HSE06 hybrid DFT gives the (110) surface of chalcopyrite-type LiN₂P (outermost layer N, subsurface LiP, from the bulk band edges) an electron affinity of 2.29 eV.
r2SCAN meta-GGA predicts that the (111) surface of NaCl-type PY (outermost layer half a layer of P, subsurface Y) has a tensile surface stress averaged over directions of -0.9 N/m.
r²SCAN+rVV10 gives the (101) surface of PbCl2-type BaBrCl (outermost layer Br, subsurface Ba, from the bulk band edges) an ionization energy of 7.22 eV.
r2SCAN meta-GGA predicts that the (110) surface of ordered Ga₀.₇₅Al₀.₂₅N (No. 215) (outermost layer Ga₂N₂, subsurface GaAlN₂, from the bulk band edges) has an electron affinity of 3.46 eV.